hcp Cu was studied in GGA-PBEsol, where its ρ(300 K) equals 2.1 uOhm cm. Experimentally, Cu (fcc, Fm-3m) has a resistivity of 1.69 μΩ cm.

Within PBE0, CdPbO3 (cadmium lead oxide) [R-3, no. 148] (at the lattice parameters of CdSnO3) is found to have a calculated E_g of 2.13 eV.

Within HSE, Hf3Ru intermetallic [Immm, no. 71] (remark: without LO-TO splitting) is found to have a highest phonon wavenumber at q = 0 (without LO–TO splitting) of 196 1/cm.

ordered InP0.8Sb0.2 [I-4m2, no. 119] was studied in PBEsol+D3(BJ), where its enthalpy of formation equals -0.09 eV/atom.